We ran RPBE//r2SCAN+rVV10 on the etch step (*NH)2(*O)SiF + HF(g) + HF(g) → (*NH)(*O)SiF2···*NH2 + HF(g) (HF adding across the Si-N back bond, with a second HF as the proton's relay; NH in place of two of the site's O neighbours) on hydroxylated α-cristobalite SiO$_{2}$(101) with 4.9 single silanols per nm² (in-plane supercell area: 1.63 nm2) (remark: r2SCAN+rVV10 missed its lab check on barriers; a higher saddle may lie on the way; the saddle covers only a later part of the step; the saddle covers only part of the step) and found that its reverse barrier from the adsorbed products is 0.28 eV. We ran r2SCAN+rVV10 on the etch step (*Si)GeCl3 + Cl(g) → *Si• + GeCl4(g) (Cl• breaking the last Ge-Si back bond, from the Ge side) on Si(111), with one H on each top Si atom (1.15 nm² cell) (remark: this method missed its lab check on barriers; its electronic state is in doubt; semilocal DFT tends to lower or remove radicals' barriers; the saddle covers only a later part of the step; the saddle covers only part of the step) and found that its reverse barrier from the adsorbed products is 0.59 eV. We ran HSE06 on a Si dangling bond (backed by two Si and one Ge, a centre of the Pb family) near the interface of SiO$_{2}$/Si$_{0.75}$Ge$_{0.25}$(001) strained to Si (0.9 Å into the Si0.75Ge0.25 from interface 1, total charge 0, reaction: Si-H + H2O → Si-OH + H2) (remark: one path at one site in one model; an end point may not be fully relaxed; not checked against measurements) and found that its activation energy of the reverse reaction is 1.79 eV.